Within DFT-r2SCAN, an O atom (bonded to 3 Zn; 3.40 Å from the defect) at an O vacancy holding one H (charge +1; as H on metal; the missing O was bonded to 1 Ga and 3 Zn; nearest metals Ga at 1.9 Å, Zn at 2.0 Å, Zn at 2.5 Å, Zn at 2.6 Å and Zn at 3.5 Å) in amorphous gallium-zinc oxide (1:2 Ga:Zn) (remark: not checked against measurements; a learned potential made the glass; without the cell's charged background, about 0.2 eV higher per unit of positive charge; with the core hole its sign may differ) is found to have an initial-state ΔBE(O 1s) vs. the O mean in the defect-free film of -0.19 eV and an initial-state O 1s core-level binding energy shift relative to the same atom in the defect-free structure of 0.07 eV.

An O atom (bonded to 1 In and 2 Ga; 3.26 Å from the defect) at an O vacancy (charge +2; the missing O was bonded to 1 In and 2 Ga; nearest metals Ga at 2.3 Å, Ga at 2.4 Å, In at 2.6 Å, Zn at 2.8 Å and Ga at 3.1 Å) in amorphous indium gallium zinc oxide with an atomic ratio of In:Ga:Zn = 2:3:1 was studied in LAK on r²SCAN geometries (remark: such values missed their lab check; a learned potential made the glass; includes a lasting rearrangement of the glass), where its ¹⁷O quadrupole coupling constant (C_Q) equals 3.91 MHz.

Within DD-r²SCAN, antisite O on the N sublattice in sinoite (Si2N2O) (net magnetization 0 μB (q = +1), 1 μB (q = 0)) (remark: one charge is never the lowest (negative U); from an extrapolated curve; such values missed their lab check) is found to have a lattice relaxation energy in charge state 0, starting from the relaxed structure of charge state +1 of 3.31 eV.

C on O's site near the interface of amorphous SiO2 on amorphous InGaZnO4 (model 2) (3.4 Å into the amorphous InGaZnO4 from interface 2) was studied in DFT-HSE06 (remark: one site in one model; the glass itself may hold the carrier; includes a wider rearrangement of the stack; an unsure charge correction; its depth differs with its charge; this method missed its lab check), where its +6/+4 CTL referenced to the VBM of amorphous InGaZnO4 equals 2.23 eV.

NbOI2-type monolayer NbOI2 (+4% uniaxial strain along the halogen-bridged direction with the perpendicular axis clamped, polar-start relaxation) was studied in DFT-r2SCAN (remark: not checked against measurements), where its 2D stress along the metal–oxygen chain axis (tensile positive) equals 0.21 N/m and its 2D stress along the halogen-bridged axis, positive if tensile equals 2.47 N/m.

Within RPBE//rev-vdW-DF2, the bond-breaking step Mo(CH2CHCHCH2)3* → Mo(CH2CHCHCH2)2(CH2CHCCH2)* + hydrogen adatom on molybdenum (110) with a preadsorbed CO density of 9.1 nm⁻² (in-plane cell area 1.75 nm²) (remark: it binds differently on the clean surface) is found to have a coverage-induced shift of the transition-state energy from its clean-surface value, both relative to the gas phase of 6.01 eV.

Within LAK on r²SCAN geometries, the P63mc phase of GaN incorporating 2.7×10²¹ Hf atoms per cm³ in place of 6.25% of its Ga atoms (periodically repeated neutral dopants, lattice constants fixed at the undoped r2SCAN values, no SOC) (remark: not checked against measurements; the mass is rough, as the band is strongly mixed) is found to have a band velocity at the Fermi surface normalized to the undoped band's (corrected for the dopant array's band folding) of 0.84.

Within HSE06-D3(BJ)//r²SCAN+rVV10, the reaction O-H* + AlMe2Cl → O-AlMe2* + HCl (first ligand exchange) on hydroxylated α-Al2O3(0001) with 15.3 bridging OH per nm² (in-plane supercell area of 1.37 nm²) (remark: not checked against measurements) is found to have an E_ads before reaction (negative = bound) of -2.11 eV, a ΔE from infinitely separated reactants to infinitely separated products of -0.45 eV, a net energy change from isolated reactants to isolated products at the most favorable site examined of -0.75 eV, a ΔE_rxn from separated reactants to products still adsorbed on the surface of -1.04 eV and an energy required to desorb the gaseous product of 0.59 eV.

an In dangling bond (backed by two P and one O) near the interface of Al2O3 on In-terminated InP(001) (0.5 Å into the InP from interface 1, the upper cation-terminated (001) face of InP against Al2O3, total charge 0, reaction: In-H → bare In + H in a nearby bond) was studied in RPBE + transition-state theory with a kT/h prefactor (remark: one path at one site in one model; the bonds that change differ from those named; not checked against measurements), where its log10(k_forward [s⁻¹]), ZPE included, at 125 °C equals -2.6, its log10(k_forward [s⁻¹]), ZPE included, at 400 °C equals 4.0, its log10 of the ZPE-corrected reverse rate constant in s⁻¹ at 125 °C equals 7.2 and its log10 of the ZPE-corrected reverse rate constant in s⁻¹ at 400 °C equals 9.8.

Within DFT-r2SCAN, an O-vacancy defect near the Hf0.5Zr0.5O2(100) (orthorhombic)/Al2O3 (amorphous) interface (d = 2.9 Å from interface 2 into a-Al2O3, local coordination 3 × Al) (remark: one site in one model; a metastable level in HSE06; the same calculation in HSE06 missed its lab check) is found to have a trap level Et(+1/0) referenced to EV of orthorhombic Hf0.5Zr0.5O2 of 3.28 eV.

A Ga atom (bonded to 4 O; 2.47 Å from the defect) at interstitial H (charge +1; as a hydroxyl; nearest metals Ga at 2.4 Å, Ga at 2.5 Å, In at 2.5 Å, Ga at 2.7 Å and Ga at 3.3 Å) in amorphous indium-gallium oxide (1:5 In:Ga) was studied in HSE06 on r²SCAN geometries (remark: such values missed their lab check; a learned potential made the glass), where its NQCC C_Q for Ga-71 equals 12.7 MHz.

The etch step COF2(g) → COF (on 1 Mg and 1 O) + F (on 2 Mg), with the surface's Mg-O parted (COF2 breaking its C-F bond) on bare MgO(100) (1.41 nm² cell) was studied in HSE06-D3(BJ)//r²SCAN+rVV10 (remark: not checked against measurements; a lower path may exist; the path starts from an adduct; the product is barely a minimum; the saddle covers only a later part of the step; the saddle covers only part of the step; the saddle may be that of another motion), where its Ea,rev equals 0.01 eV.

The band of the O-H stretch of hydrogen-bonded OH bonded to Si (one mode per cell) at the reacting site after the step O-H* + (O)2Hf(NEtMe)2* → (O)3Hf(NEtMe)* + HNEtMe (earlier: Hf(NEtMe)4 binds at O-H and loses NEtMe as HNEtMe, then the grafted group loses NEtMe as HNEtMe to another O-H) on a-SiO2 (4.1 OH/nm²) (in-plane cell area of 1.5 nm²) was studied in r²SCAN+rVV10 (remark: such values missed their lab check in r2SCAN+rVV10; one small patch, and a learned potential made the glass; the product may have lower forms; rough for a hydrogen-bonded group), where its anharmonic wavenumber estimated from a Morse potential equals 3365 cm⁻¹.

The ligand transfer F* + SiCl2(CH3)2 → Cl* + SiFCl(CH3)2, which hands Cl to a top Zr atom (originally bonded to 6 F) on β-ZrF4(-111) (1.80 nm² cell) was studied in rev-vdW-DF2//r²SCAN+rVV10 (remark: not checked against measurements), where its reactant adsorption energy before reaction (negative means binding) equals -0.51 eV, its ΔEr from isolated reactants to desorbed products equals -0.14 eV, its reaction energy to the adsorbed products, referenced to the separated reactants, excluding desorption equals -0.50 eV and its energy change on desorption of the gaseous product equals 0.36 eV.

Interstitial H (charge +1; 1.9 Å into the amorphous HfO2 from the interface; nearest its centre are H at 0.0 Å, O at 1.0 Å and O at 1.9 Å) in a stack of a-HfO2/a-Al2O3 stack was studied in PBEsol on HSE06 geometries (remark: atoms' shifts narrowly missed their lab check; one small model of the interface; includes a wider rearrangement of the stack), where its change in initial-state Hf 4f binding energy caused by the defect at one atom 3.3 Å from its centre equals 0.24 eV, its change in Hf 4f binding energy on introducing the defect (initial-state model, single atom, lower in value of 2 kinds of site 3.4 Å from the defect centre) equals 0.12 eV, its initial-state Hf 4f BE shift due to the defect for the atom with the higher of 2 distinct values 3.4 Å from its center equals 0.22 eV and its change in initial-state O 1s binding energy caused by the defect at one atom 3.4 Å from its centre equals 0.50 eV.

Within DFT-r2SCAN, an O atom (neighbours In at 2.11 Å (which has 5 O), In at 2.15 Å (5 O), In at 2.19 Å (6 O); 2.65 Å from the defect) at an O vacancy with one H 2.0 Å away (charge 0; as H on metal; the missing O was bonded to 3 In and 1 Zn; the metals nearest to the vacant site are In at 1.9 Å, Ga at 1.9 Å, In at 2.5 Å, In at 3.0 Å and Zn at 3.0 Å) in amorphous indium gallium zinc oxide with an atomic ratio of In:Ga:Zn = 4:1:1 (remark: not checked against measurements; a learned potential made the glass; the structure isn't a minimum in HSE06; it may ionize in a larger cell; this form is never the stable one in HSE06) is found to have an isotropic hyperfine interaction constant of the ¹⁷O nucleus of -35.0 MHz, a smallest-magnitude principal value of the ¹⁷O hyperfine tensor of -21.2 MHz, an intermediate-magnitude principal component of the oxygen-17 hyperfine interaction of -21.4 MHz and a principal ¹⁷O HFCC (largest in magnitude) of -62.2 MHz.

The removal of one surface atom as CF2(g) on initially bare diamond(100), with symmetric dimers (2×1), after adsorbing 11.9 HF per nm² (surface area of 1.01 nm² per cell) was studied in r²SCAN+rVV10 (remark: not checked against measurements; an upper bound; r2SCAN+rVV10's magnetism here may be an artefact), where its removal energy of the most easily removed site found, with surface species providing any ligands equals 8.34 eV.

an O vacancy near the interface of orthorhombic HfO2(100) on amorphous SiO2 (5.0 Å into the amorphous SiO2 from interface 1, total charge 0, reaction: Si-Si + H2O → Si-OH + H-Si) was studied in HISS (remark: one path at one site in one model; may include a change elsewhere in the stack; the start differs between HSE06 and r2SCAN; not checked against measurements), where its Ea (forward) equals 1.57 eV.

Within r²SCAN with a full core hole, an O atom (of a hydroxyl; neighbours Ga at 2.08 Å (which has 5 O), In at 2.18 Å (5 O), In at 2.38 Å (6 O); H at 0.989 Å; 0.99 Å from the defect) at interstitial H (charge +1; as a hydroxyl; nearest metals Ga at 2.4 Å, Zn at 2.5 Å, In at 2.6 Å, In at 2.8 Å and Zn at 3.4 Å) in amorphous indium gallium zinc oxide with an atomic ratio of In:Ga:Zn = 1:4:1 (broadening of 1 eV, energy axis shifted so the ZnO peak matches experiment) (remark: such values missed their lab check; a learned potential made the glass) is found to have an O K-edge absorption onset at a cross section of 0.25 Mb of 533.77 eV, a spectral centroid Ec of the oxygen K-edge absorption in the range 528 to 548 eV of 539.29 eV, an O K-edge XANES peak energy (peak 1 of 3) of 536.3 eV, an O K-edge XAS peak position (peak 2 of 3) of 537.9 eV and an O K-edge absorption peak energy (3rd of 3 peaks) of 539.6 eV.

Within DD-PBE0 on r²SCAN geometries, an additional Co atom in organosilicate glass (SiCOH) containing one CH3 group for every three Si (charge state 0, averaged over cells) (remark: not checked against measurements; the glass is a bond-switching model; an electronic state is unsure) is found to have a migration barrier over 10 Å from the lowest-energy site of 1.94 eV.

A free-standing 0.48 nm thick (110) film of ScAl (Pm-3m) (2 atomic layers, 300 K, current along [001]) was studied in DFT-r2SCAN (remark: not checked against measurements), where its ballistic conductance per unit width at E − EF = -0.2 eV equals 2.78 G₀/nm, its ballistic conductance per unit width at E − EF = -0.1 eV equals 3.21 G₀/nm, its ballistic conductance per unit width at E − EF = +0.1 eV equals 4.13 G₀/nm and its ballistic conductance per unit width at E − EF = +0.2 eV equals 3.89 G₀/nm.

Within DD-r²SCAN, the C interstitial in monoclinic ZrO2 (spin magnetic moments of 1 and 0 μB in charge states -1 and -2, respectively, metastable in charge state -2) (remark: one charge is never the lowest (negative U); such values missed their lab check) is found to have a vertical emission energy for radiative electron capture at charge state -1 of 0.65 eV and a vertical optical ionization energy, electron to the conduction band, initial charge state -2 of 3.08 eV.

An S atom (in a molecule with no bond to the surface; bonded to H and C; accepting an H bond from O, donating an H bond to O) of intact adsorbed HexSH on Si(100)-(2×1), with one OH and one H on each dimer, and every OH on the same side of the row (coverage 0.85 per nm²) was studied in r²SCAN on r²SCAN+rVV10 geometries (remark: the surface is metastable, as it has a lower form), where its ground-state q_Bader(S) equals -0.09 e, its S Bader charge (core-hole state, incl. hole charge) equals -0.04 e and its Bader electrons gained by the adsorbate upon core-hole creation (overestimates the charge transfer) equals 0.13.

a single Zn adatom on a free monolayer of MoS2, with one top S in 16 missing (no reaction with the surface) was studied in rev-vdW-DF2 (remark: the same calculation in r2SCAN+rVV10 missed its lab check), where its single-atom adsorption strength relative to the gas-phase atom (higher = more strongly bound) equals 0.53 eV.